## monoclinic cesium rubidium europium fluoride (CsRb2EuF6) (space group C2/m, #12)
DFT (r2SCAN) results
magnitude of e²qQ/h at the Rb site: 11.5 MHz
frequency of the uppermost Rb NQR line: 6.64 MHz